Simulation summary

When the Ta$_{i}$ defect in wurtzite gallium nitride (charge +3) is calculated with HSE06 (remark: rough, as a distortion around the defect is nearly unstable), the spring constant along the Ta–N axis for each of the 2 nearest N atoms is 15.8 eV/Å², the Ta–N stretching force constant for the 3rd nearest N atom is 14.7 eV/Å², the Ta–N stretching force constant for the 4th nearest N atom is 0.8 eV/Å² and the Ta–Ga stretching force constant for the nearest Ga atom is 16.7 eV/Å².